Relaxed structures from a DFT study of RhCl3 adsorbed on Rh(111) precovered with 23.8 B per nm²

They can include metastable forms and reference structures, such as a clean host or a free molecule. Learned potentials proposed many of the starting structures, and made any amorphous part.

A slab (B24Cl3Rh65), relaxed in rev-vdW-DF2 with the first 32 atoms held:
92
Lattice="10.7803 0 0 -5.3901 9.336 0 0 0 25" pbc="T T F"
Rh 0 1.556 6
Rh 2.695 1.556 6
Rh 5.39 1.556 6
Rh 8.085 1.556 6
Rh -1.347 3.89 6
Rh 1.347 3.89 6
Rh 4.043 3.89 6
Rh 6.738 3.89 6
Rh -2.695 6.224 6
Rh 0 6.224 6
Rh 2.695 6.224 6
Rh 5.39 6.224 6
Rh -4.043 8.558 6
Rh -1.348 8.558 6
Rh 1.348 8.558 6
Rh 4.043 8.558 6
Rh 1.347 0.778 8.2
Rh 4.043 0.778 8.2
Rh 6.738 0.778 8.2
Rh 9.433 0.778 8.2
Rh 0 3.112 8.2
Rh 2.695 3.112 8.2
Rh 5.39 3.112 8.2
Rh 8.085 3.112 8.2
Rh -1.347 5.446 8.2
Rh 1.347 5.446 8.2
Rh 4.043 5.446 8.2
Rh 6.738 5.446 8.2
Rh -2.695 7.78 8.2
Rh 0 7.78 8.2
Rh 2.695 7.78 8.2
Rh 5.39 7.78 8.2
Rh 1.358 2.347 10.309
Rh 4.024 2.388 10.302
Rh 5.388 0.01 10.415
Rh -1.346 2.374 10.367
Rh 6.689 2.366 10.409
Rh 0.07 4.667 10.423
Rh 2.716 4.733 10.391
Rh 8.083 4.651 10.409
Rh -4.028 6.983 10.425
Rh -1.345 7.029 10.377
Rh 1.372 7.024 10.426
Rh 0.047 0.003 10.464
Rh 2.746 0.024 10.465
Rh 4.066 6.992 10.487
Rh 2.678 9.334 10.499
Rh 5.376 4.67 10.834
B 9.548 0.948 11.829
B -1.041 5.689 11.895
B 1.266 8.517 11.926
B 1.706 1.178 12.013
B 3.877 3.502 12.096
B 7.207 3.597 12.101
B 5.489 6.951 12.096
Rh 5.128 1.682 12.51
Rh 1.624 3.617 12.477
B 4.399 5.286 12.566
Rh -1.394 3.742 12.655
Rh 2.537 6.239 12.685
Rh -1.23 8.395 12.676
Rh 7.782 1.543 12.785
Rh -2.988 5.94 12.842
Rh -3.962 8.55 12.818
Rh 4.062 8.534 13.013
Rh 0.083 1.626 13.409
Rh -0.179 5.98 13.818
Rh 2.79 1.387 13.985
Rh 6.477 3.637 14.007
Rh 1.282 8.551 13.969
B 0.114 3.773 14.081
Rh 5.348 6.322 14.104
Rh 3.677 3.989 14.16
B -1.945 7.026 14.25
B 6.318 1.405 14.326
B 1.652 3.04 14.543
B -5.288 9.233 14.498
B 4.886 0.399 14.552
B 4.811 2.249 14.553
B 1.454 4.703 14.704
B 1.793 6.32 14.686
B 3.025 7.378 14.731
B 7.191 5.602 14.83
B -1.965 8.817 14.755
B -3.651 9.089 14.941
B -0.455 7.953 15.12
B 4.439 7.993 15.112
B 5.888 8.374 15.937
Rh -2.986 7.337 16.026
Cl 7.634 4.89 16.509
Cl -0.326 7.547 16.937
Cl -4.833 8.571 17.738

A slab (B24Cl3Rh65), relaxed in rev-vdW-DF2 with the first 32 atoms held:
92
Lattice="10.7803 0 0 -5.3901 9.336 0 0 0 25" pbc="T T F"
Rh 0 1.556 6
Rh 2.695 1.556 6
Rh 5.39 1.556 6
Rh 8.085 1.556 6
Rh -1.347 3.89 6
Rh 1.347 3.89 6
Rh 4.043 3.89 6
Rh 6.738 3.89 6
Rh -2.695 6.224 6
Rh 0 6.224 6
Rh 2.695 6.224 6
Rh 5.39 6.224 6
Rh -4.043 8.558 6
Rh -1.348 8.558 6
Rh 1.348 8.558 6
Rh 4.043 8.558 6
Rh 1.347 0.778 8.2
Rh 4.043 0.778 8.2
Rh 6.738 0.778 8.2
Rh 9.433 0.778 8.2
Rh 0 3.112 8.2
Rh 2.695 3.112 8.2
Rh 5.39 3.112 8.2
Rh 8.085 3.112 8.2
Rh -1.347 5.446 8.2
Rh 1.347 5.446 8.2
Rh 4.043 5.446 8.2
Rh 6.738 5.446 8.2
Rh -2.695 7.78 8.2
Rh 0 7.78 8.2
Rh 2.695 7.78 8.2
Rh 5.39 7.78 8.2
Rh 5.402 0.056 10.349
Rh 4.033 2.288 10.289
Rh 0.004 4.681 10.335
Rh -1.339 2.345 10.38
Rh 1.373 2.337 10.387
Rh 6.719 2.35 10.446
Rh 8.092 4.61 10.445
Rh 2.684 4.676 10.423
Rh -4 6.937 10.389
Rh -1.374 6.964 10.428
Rh 3.973 6.968 10.403
Rh 1.292 7.074 10.403
Rh -2.615 9.308 10.384
Rh 0.02 0.044 10.537
Rh 8.066 0.035 10.476
Rh 5.37 4.643 10.579
B 5.394 7.631 11.75
B 1.708 1.055 11.993
B 6.811 4.009 12.048
B 9.212 1.258 12.133
B 2.831 2.594 12.085
B -0.892 5.218 12.094
B 3.738 4.566 12.238
B 1.819 8.263 12.223
Rh 1.141 3.82 12.537
Rh 4.896 2.817 12.633
Rh 2.35 6.213 12.643
Rh -0.342 8.124 12.61
Rh -3.622 8.421 12.696
Rh 6.993 1.023 12.809
Rh -2.75 5.923 12.794
Rh -1.657 3.299 12.901
Rh 3.872 8.602 12.897
Rh 5.184 5.98 13.07
B 4.981 0.699 13.46
Rh 0.185 1.345 13.478
Rh 2.917 1.216 13.94
Rh 6.813 3.874 14.134
Rh -0.312 5.661 14.079
B -1.997 7.446 14.054
B -0.099 3.379 14.288
B 5.817 2.02 14.385
Rh 3.261 4.15 14.363
B 5.673 8.817 14.391
B 1.54 2.733 14.519
B 6.791 5.897 14.54
B 3.344 6.496 14.604
Rh 1.604 7.963 14.615
B 4.585 7.528 14.657
B -0.445 7.89 14.676
B 1.791 5.837 14.787
B -3.354 8.616 14.753
B 1.156 4.308 14.961
B 6.229 7.386 15.066
B 5 3.423 15.329
B -1.881 8.534 15.519
Rh 5.199 0.533 15.595
Cl 1.954 9.325 16.595
Cl 5.307 3.752 17.042
Cl -1.731 8.349 17.33

A slab (B24Cl3Rh65), relaxed in rev-vdW-DF2 with the first 32 atoms held:
92
Lattice="10.7803 0 0 -5.3901 9.336 0 0 0 25" pbc="T T F"
Rh 0 1.556 6
Rh 2.695 1.556 6
Rh 5.39 1.556 6
Rh 8.085 1.556 6
Rh -1.347 3.89 6
Rh 1.347 3.89 6
Rh 4.043 3.89 6
Rh 6.738 3.89 6
Rh -2.695 6.224 6
Rh 0 6.224 6
Rh 2.695 6.224 6
Rh 5.39 6.224 6
Rh -4.043 8.558 6
Rh -1.348 8.558 6
Rh 1.348 8.558 6
Rh 4.043 8.558 6
Rh 1.347 0.778 8.2
Rh 4.043 0.778 8.2
Rh 6.738 0.778 8.2
Rh 9.433 0.778 8.2
Rh 0 3.112 8.2
Rh 2.695 3.112 8.2
Rh 5.39 3.112 8.2
Rh 8.085 3.112 8.2
Rh -1.347 5.446 8.2
Rh 1.347 5.446 8.2
Rh 4.043 5.446 8.2
Rh 6.738 5.446 8.2
Rh -2.695 7.78 8.2
Rh 0 7.78 8.2
Rh 2.695 7.78 8.2
Rh 5.39 7.78 8.2
Rh 5.403 0.057 10.343
Rh 4.041 2.291 10.31
Rh 0.002 4.683 10.327
Rh 8.078 0.031 10.448
Rh -1.338 2.345 10.379
Rh 1.374 2.334 10.397
Rh 6.721 2.355 10.434
Rh 2.683 4.67 10.426
Rh -3.999 6.939 10.39
Rh -1.376 6.962 10.434
Rh 3.975 6.965 10.4
Rh 1.291 7.074 10.393
Rh -2.615 9.309 10.39
Rh 0.02 0.044 10.532
Rh 8.09 4.613 10.453
Rh 5.373 4.638 10.607
B 5.393 7.637 11.745
B 1.713 1.072 12.015
B 9.208 1.263 12.133
B 2.819 2.636 12.087
B 6.817 3.981 12.064
B -0.909 5.233 12.088
B 3.767 4.602 12.218
B 1.819 8.26 12.186
Rh 1.101 3.84 12.534
Rh 2.339 6.231 12.628
Rh -0.34 8.13 12.604
Rh 4.885 2.795 12.687
Rh -3.629 8.427 12.705
Rh 6.994 1.01 12.756
Rh -2.77 5.922 12.82
Rh -1.685 3.312 12.888
Rh 3.862 8.61 12.892
Rh 5.193 6.004 13.071
B 4.962 0.68 13.489
Rh 0.159 1.36 13.485
Rh 2.894 1.244 13.914
B -1.998 7.473 14.045
Rh -0.342 5.679 14.084
Rh 6.792 3.871 14.168
B 5.996 1.912 14.341
B -0.123 3.4 14.285
Rh 3.226 4.208 14.322
B 5.649 8.834 14.395
B 1.517 2.757 14.522
B 6.765 5.91 14.567
B 3.317 6.528 14.585
Rh 1.581 7.987 14.62
B 4.574 7.536 14.657
B -0.472 7.984 14.67
B 1.75 5.873 14.758
B -3.385 8.663 14.771
B 1.133 4.332 14.953
B 6.216 7.411 15.076
B 4.925 3.383 15.19
B -1.912 8.575 15.517
Rh 5.248 0.557 15.644
Cl 2.005 9.205 16.652
Cl 4.952 2.993 16.962
Cl -1.706 8.373 17.323
